Compound; Symmetry; Method; Remark; Result
Ba3Bi2FeO9; P-3m1; r²SCAN+U; metallic, and in good metals electrons carry most of the heat; "Pugh's ratio B/G 1.77; speed of sound (longitudinal) 5.54 km/s; shear wave velocity 3.14 km/s; average acoustic velocity 3.50 km/s; Debye characteristic temperature 423 K; κph,min 1.1 W/m·K"
PtSe2F; P-1; r²SCAN+rVV10 shifted to the HSE06 gap; -; "refractive index at 589 nm at 32° to the c axis 3.64; refractive index at 589 nm in a direction 30° from the b axis 4.80; refractive index at 589 nm in a direction 26° from the a axis 4.81"
TaPt6Ag; P4/mmm; r2SCAN meta-GGA; -; "Drude plasma frequency 4.65 eV; square root of the mean-square Fermi velocity 4.17 ×10⁵ m/s; figure of merit ρ0λ 10.7 ×10⁻¹⁶ Ω m²; min. plasma freq. 3.88 eV; ħω_p (max) 4.99 eV; ρ × λ (best axis) 9.68 ×10⁻¹⁶ Ω m²"
Ni4La3Sb4; Immm; r2SCAN meta-GGA; -; "interband ε2 at 0.5 eV 50; interband ε2 at 0.75 eV 30; interband ε2 at 1 eV 21; interband ε2 at 1.25 eV 23; interband ε2 at 1.5 eV 18; interband ε2 at 2 eV 12"